First-principles data

DFT (r2SCAN) predicts that a Ga atom (bonded to 4 O; 2.83 Å from the defect) at an O vacancy (charge +2; the missing O was bonded to 1 In and 2 Ga; nearest metals In at 2.5 Å, Ga at 2.6 Å, Ga at 2.8 Å, Zn at 3.3 Å and Zn at 3.3 Å) in InGaZnO4 (amorphous, low density, 4.75 g/cm³) (remark: such values missed their lab check; a learned potential made the glass) has a ⁷¹Ga quadrupole coupling C_Q (eQV_zz/h) of -24.4 MHz and an electric-field-gradient (EFG) asymmetry η of 0.87.